When a surface Ta atom (bonded to 4 N, and to Se of the adsorbate; 0.6 Å below the adsorbate-free surface's top heavy atom) beside reacted H2Se (split into HSe (on Ta) and H (on N)) on clean c-TaN(100) with a distorted structure (θ = 0.65 nm⁻²) is calculated with PBEsol ΔSCF on r2SCAN+rVV10 geometries (remark: its lab check passed, but had no case like this; the thin slab distorts; the surface is metastable, as it has a lower form; the slab is probably too thin, so it may be 0.4 eV off; its calibration, in a metal, may not carry over; other products may be lower), the Ta 4f7/2 binding energy (referenced to the Fermi level, calibrated to one measured line) is 23.27 eV.

When a surface Ta atom (bonded to H and 10 Ta, and to C of the adsorbate; level with the adsorbate-free surface's top heavy atom; one of 2 alike) beside the adsorbed product of the step GaMe3 → GaMe2* + Me* on bare Ta(110) (coverage 0.81 per nm²) is calculated with r2SCAN ΔSCF on r2SCAN+rVV10 geometries (remark: its lab check passed, but had no case like this; the product may have lower forms), the Ta 4f7/2 binding energy (referenced to the Fermi level, calibrated to one measured line) is 21.90 eV, the Ta 4f7/2 chemical shift referenced to the substrate's own Ta 4f7/2 line is 0.33 eV, the initial-state component of the Ta 4f7/2 binding energy shift with respect to the substrate line is 0.44 eV and the core-hole screening contribution to the Ta 4f7/2 BE shift relative to the substrate signal is -0.11 eV.